Simulation summary

HSE06 on r2SCAN geometries gives an O atom (bonded to 2 Ga and 1 Zn; 2.78 Å from the defect) at interstitial H (charge +1; as a hydroxyl; nearest metals Zn at 2.4 Å, Ga at 2.5 Å, Ga at 2.6 Å, In at 2.8 Å and In at 3.0 Å) in amorphous InGaZnO4 of low density (4.75 g/cm³) (remark: such values missed their lab check; a learned potential made the glass; includes a lasting rearrangement of the glass) a C_Q(¹⁷O) of 5.38 MHz.
r2SCAN+rVV10 predicts that the reaction O-Sn(NMe2)3* + OH → O-Sn(NMe2)2(OH)* + NMe2 (ligand's substitution by a radical; following O-H* + Sn(NMe2)4 → O-Sn(NMe2)3* + HNMe2; the grafted Sn is bonded to one O of the surface) on hydroxylated (101) surface of α-cristobalite SiO₂, 4.9 OH nm⁻², all single silanols (surface cell area 1.63 nm²) (remark: the saddle may be that of another motion) has a d(Sn–O) at the TS (bond formed) of 1.96 Å, a TS bond length of the Sn–N bond that is cleaved of 3.15 Å and a lower bound on the TS imaginary frequency of 57 cm-1.